Calculations on single Cs atom on free-standing monolayer 1H-MoS2 with a single Mo vacancy with HSE06+rVV10 on r2SCAN+rVV10 geometries (remark: the same calculation in r2SCAN+rVV10 missed its lab check) yield an E_bind at the most favourable binding site, free-atom reference, positive when bound of 3.91 eV, a relative energy of the permeation transition state (reference: isolated atom) of 1.11 eV, an energy of the lowest-energy site referenced to the adatom on the pristine sheet of -1.73 eV and an ETS for penetration vs. adatom on the pristine sheet of 3.29 eV.

With rev-vdW-DF2 on r2SCAN+rVV10 geometries, we obtain for Mg adatom on free-standing 1H-WSe2 monolayer with a WSe_6 vacancy, one W removed with all six nearest Se (remark: the same calculation in r2SCAN+rVV10 missed its lab check; the empty opening is metastable) an E_bind at the most favourable binding site, free-atom reference, positive when bound of 3.66 eV and an energy of the lowest-energy site referenced to the adatom on the pristine sheet of -3.41 eV.

With HSE06+rVV10 on r2SCAN+rVV10 geometries, we obtain for one In atom on free-standing monolayer 1T-HfS2 with one S vacancy in the upper face (remark: the same calculation in r2SCAN+rVV10 missed its lab check) an E_bind at the most favourable binding site, free-atom reference, positive when bound of 2.56 eV, a relative energy of the permeation transition state (reference: isolated atom) of 1.39 eV, an energy of the lowest-energy site referenced to the adatom on the pristine sheet of -0.35 eV and an ETS for penetration vs. adatom on the pristine sheet of 3.60 eV.

Calculations on one Sr atom on free-standing graphene with a six-atom hole (one ring) whose 6 rim atoms are replaced by N with RPBE on r2SCAN+rVV10 geometries (remark: the same calculation in r2SCAN+rVV10 missed its lab check) yield an E_bind at the most favourable binding site, free-atom reference, positive when bound of 6.71 eV and an energy of the lowest-energy site referenced to the adatom on the pristine sheet of -6.35 eV.

Calculations on single Ni atom on suspended single-layer GaS with one V_S in the top face with rev-vdW-DF2 on r2SCAN+rVV10 geometries (remark: the same calculation in r2SCAN+rVV10 missed its lab check) yield an E_bind at the most favourable binding site, free-atom reference, positive when bound of 5.34 eV and a relative energy of the permeation transition state (reference: isolated atom) of -2.69 eV.

With r2SCAN+rVV10, we obtain for one Al atom on free-standing monolayer 1H-MoS2 with two S vacancies, one in each face and as close as they can be, at 6% biaxial tension (remark: this method missed its lab check) an E_bind at the most favourable binding site, free-atom reference, positive when bound of 4.49 eV, a relative energy of the permeation transition state (reference: isolated atom) of -3.85 eV, a formation energy at the most stable site, referenced to bulk Al of -0.76 eV, an energy at the through-sheet saddle point with respect to bulk aluminum of -0.12 eV, an energy of the lowest-energy site referenced to the adatom on the pristine sheet of -2.03 eV and an ETS for penetration vs. adatom on the pristine sheet of -1.38 eV.

With PBEsol on rescaled r2SCAN geometries, we obtain for the Ti_Al-O_i pair in Al (Fm-3m, #225) (separated by 4.33 Å, 1 host atom adjacent to both, 4 Al around O, 108-site supercell) (remark: not checked against measurements; takes r2SCAN's k-mesh correction, which is too large for this functional; the interaction reaches far, so further shells and periodic images may matter) an Eb (positive if bound) of 0.108 eV.

Calculations on one nickel atom on free-standing monolayer 1H-TaS2 with oxygen in place of one sulfur of the upper face with RPBE on rev-vdW-DF2 geometries (remark: the same calculation in r2SCAN+rVV10 missed its lab check) yield an E_bind at the most favourable binding site, free-atom reference, positive when bound of 3.65 eV, a relative energy of the permeation transition state (reference: isolated atom) of -1.27 eV, an energy of the lowest-energy site referenced to the adatom on the pristine sheet of -0.20 eV and an ETS for penetration vs. adatom on the pristine sheet of 2.18 eV.

With rev-vdW-DF2 on r2SCAN+rVV10 geometries, we obtain for single Li atom on free-standing monolayer 1H-MoS2 with a single Mo vacancy (remark: the same calculation in r2SCAN+rVV10 missed its lab check) an E_bind at the most favourable binding site, free-atom reference, positive when bound of 4.21 eV, a relative energy of the permeation transition state (reference: isolated atom) of -3.55 eV, an energy of the lowest-energy site referenced to the adatom on the pristine sheet of -2.49 eV and an ETS for penetration vs. adatom on the pristine sheet of -1.83 eV.

Calculations on Pd/1H-MoS2 free-standing monolayer with two adjacent top-face S monovacancies (one Pd atom) with RPBE on r2SCAN+rVV10 geometries (remark: the same calculation in r2SCAN+rVV10 missed its lab check) yield an E_bind at the most favourable binding site, free-atom reference, positive when bound of 3.20 eV, a relative energy of the permeation transition state (reference: isolated atom) of 1.65 eV, an energy of the lowest-energy site referenced to the adatom on the pristine sheet of -1.67 eV and an ETS for penetration vs. adatom on the pristine sheet of 3.18 eV.

With DFT-r2SCAN, we obtain for the Ag-Cl pair (Ag on Cu's site and Cl on Cu's site) in Cu (Fm-3m) (108-site supercell) (remark: this method missed its lab check on indium's pairs in Cu and Ag) a maximum binding energy among the configurations examined (attraction positive) of 0.117 eV.

Calculations on single Bi atom on freestanding 1H-phase MoTe2 monolayer with two Te vacancies on opposite faces at nearest sites with RPBE on r2SCAN+rVV10 geometries (remark: the same calculation in r2SCAN+rVV10 missed its lab check) yield an E_bind at the most favourable binding site, free-atom reference, positive when bound of 1.94 eV, a relative energy of the permeation transition state (reference: isolated atom) of -1.09 eV, an energy of the lowest-energy site referenced to the adatom on the pristine sheet of -1.93 eV and an ETS for penetration vs. adatom on the pristine sheet of -1.09 eV.

With HSE06+rVV10 on r2SCAN+rVV10 geometries, we obtain for lone strontium atom on a free-standing one-layer h-BN membrane with a 21.8° pentagon/heptagon tilt grain boundary of the B-B bonded type (remark: the same calculation in r2SCAN+rVV10 missed its lab check) an E_bind at the most favourable binding site, free-atom reference, positive when bound of 0.44 eV, a relative energy of the permeation transition state (reference: isolated atom) of 6.47 eV, an energy of the lowest-energy site referenced to the adatom on the pristine sheet of -0.20 eV and an ETS for penetration vs. adatom on the pristine sheet of 6.70 eV.

With r2SCAN+rVV10, we obtain for single Cu atom on suspended pristine graphene, 6% biaxial tension applied (remark: this method missed its lab check) an E_bind at the most favourable binding site, free-atom reference, positive when bound of 0.88 eV, a relative energy of the permeation transition state (reference: isolated atom) of 3.43 eV, a formation energy at the most stable site, referenced to bulk Cu of 3.25 eV and an energy at the through-sheet saddle point with respect to bulk copper of 7.57 eV.

With RPBE-D3(0) on r2SCAN+rVV10 geometries, we obtain for one bromine atom on defect-free free-standing single-layer hexagonal BN (remark: barely checked against measurements) a BE at the most stable site (vs. gas-phase atom, positive if bound) of 0.48 eV and an energy relative to ½ Br2 (at its deepest site) of 0.64 eV.

With RPBE on r2SCAN+rVV10 geometries, we obtain for one rhodium atom on an unsupported, defect-free monolayer of 1T-TiS2 (remark: the same calculation in r2SCAN+rVV10 missed its lab check) an E_bind at the most favourable binding site, free-atom reference, positive when bound of 4.10 eV and a relative energy of the permeation transition state (reference: isolated atom) of -2.42 eV.